First-principles data

| crystal | case | method | remark | result |
|---|---|---|---|---|
| amorphous oxide with a metal composition of In:Ga:Zn = 2:1:3 | Zn atom (bonded to 4 O; to 5 O without the defect; 3.66 Å from the defect) at interstitial H (charge +1; as a hydroxyl; nearest metals Zn at 2.3 Å, In at 2.3 Å, Zn at 2.4 Å, Ga at 2.7 Å and Zn at 3.0 Å) | LAK on r2SCAN geometries | such values missed their lab check; a learned potential made the glass | ⁶⁷Zn quadrupole coupling constant (C_Q) -19.3 MHz |
| amorphous HfO2 with 6.7 OH per nm² | reaction O-[C3H9Si]* + HfCp2Me2 → O-Hf(C5H5)2Me* + [C3H9Si]Me (HfCp2Me2 = bis(cyclopentadienyl)dimethylhafnium) at a full inhibitor layer of (dimethylamino)trimethylsilane (bound by SiMe3(NMe2) + H* → SiC3H9* + C2H7N; 2.5 per nm²), 1.19 nm² cell, gas at 10 Pa | transition-state theory on rev-vdW-DF2//r2SCAN+rVV10 | not checked against measurements; from a constrained structure, not a true saddle; one patch of a glass that a learned potential made; the final products' energy is unknown; with estimated vibrations | log₁₀ of the net reaction rate per surface site (s⁻¹) at 150 °C, side reactions ignored -40.7; log₁₀ of the net reaction rate per surface site (s⁻¹) at 250 °C, side reactions ignored -33.4; log₁₀ of the net reaction rate per surface site (s⁻¹) at 350 °C, side reactions ignored -28.5 |
| paired La_Zr and V_O at the 180° DW on (010) in o-ZrO2 (Pca2_1) | tetragonal mode flipped at the wall with zero polar-layer shift (local Pbca stacking), total defect charge +1, sites (0, 0, 0) and (-0.25, -0.25, -0.25) of the nonpolar prototype cell, 3-fold O site, areal pair density 1/(54 Å²) | r2SCAN on r2SCAN+rVV10 geometries | not checked against measurements; the defect changes its form as the wall passes; uncorrected for its images' field, which can attract the wall | absolute difference in defect energy between the two domains 1.242 eV |
| monolayer GeS (SnS type) | at -2% strain along the zigzag axis with the other axis held, uniform polarization reversal at fixed lattice, at the transition state | r2SCAN+rVV10 | not checked against measurements | smallest Ge-S separation for Ge atoms having 5 neighbors 2.33 angstrom; distance from 5-coordinate Ge to its farthest S neighbor 3.35 angstrom |
| gas-phase reaction W(SiMe3)Cl5 → WCl5 + SiMe3 | - | r2SCAN-D4//PBE0-D3(BJ) | not checked against measurements; spin-orbit coupling is treated only roughly | bond-breaking enthalpy at 298 K 123.7 kJ/mol |
| CH2NH* dissociation to CHNH* + H* at the (111) surface of copper | - | RPBE//rev-vdW-DF2 | - | barrier height from the adsorbed reactant to the transition state 1.39 eV; apparent activation barrier, referenced to the gas-phase reactant 1.21 eV |
| two-atom system of uncharged Na and Mg in free space | lowest-energy state found, with respect to the isolated atoms | scalar-relativistic Hartree-Fock | not checked against measurements | potential energy of interaction with the atoms 2.4 Å apart 1.054 eV; potential energy of interaction with the atoms 2.6 Å apart 0.622 eV; potential energy of interaction with the atoms 2.8 Å apart 0.351 eV; potential energy of interaction with the atoms 3 Å apart 0.191 eV |
| interstitial H in non-crystalline In-Zn oxide of metal ratio In:Zn = 1:3 | - | r2SCAN | a learned potential made the glass; the activation energy is too high, to judge by measurements | standard deviation over samples of the long-range migration barrier from the deepest site, charge +1 0.18 eV |
| MoO2Cl2 adsorbed on the Mo(110) surface precovered with 10.7 × 10^14 Si atoms/cm² | slab cell with a surface area of 1.12 nm² | rev-vdW-DF2 | this method missed its lab check on clean surfaces; an adsorbed state may be short-lived | Ead (negative = bound) -2.10 eV |
| two-atom system of uncharged As and Mo in free space | lowest-energy state found, with respect to the isolated atoms | scalar-relativistic r2SCAN | not checked against measurements | potential energy of interaction with the atoms 0.7 Å apart 644.5 eV; potential energy of interaction with the atoms 0.8 Å apart 392.6 eV; potential energy of interaction with the atoms 0.9 Å apart 249.2 eV; potential energy of interaction with the atoms 1 Å apart 160.7 eV; potential energy of interaction with the atoms 1.1 Å apart 104.2 eV; potential energy of interaction with the atoms 1.2 Å apart 67.98 eV |
| native cobalt oxide, modelled as wurtzite CoO(0001) with 5.7 bridging OH/nm² | reaction C2H3O2* + H2 → AcOH + H* at a full inhibitor layer of acetic acid (bound by AcOH + OH* → C2H3O2* + H2O; 5.7 per nm²), 10 Pa gas pressure, 1.40 nm² cell | transition-state theory on r2SCAN+rVV10 | this method missed its lab check on layers' densities and losses; a higher saddle may lie on the way; the saddle may be that of another motion; the top comes before the co-reactant splits | log₁₀ of the net reaction rate per surface site (s⁻¹) at 150 °C, side reactions ignored -17.4; log₁₀ of the net reaction rate per surface site (s⁻¹) at 250 °C, side reactions ignored -12.6; log₁₀ of the net reaction rate per surface site (s⁻¹) at 350 °C, side reactions ignored -9.3; log₁₀ of the net reaction rate per surface site (s⁻¹) at 450 °C, side reactions ignored -7.0 |
| O-deficient site (V_O) with added H close to the a-Al2O3/a-InGa3Zn2O8 interface | depth in a-InGa3Zn2O8 = 2.6 Å, relative to interface 1 | HSE06 | one site in one model; one charge is only metastable; the glass itself may hold the carrier; the passivant doesn't stay bonded at the defect; includes a wider rearrangement of the stack; this method missed its lab check | (+3/+2) charge transition level above the a-InGa3Zn2O8 VBM 3.52 eV |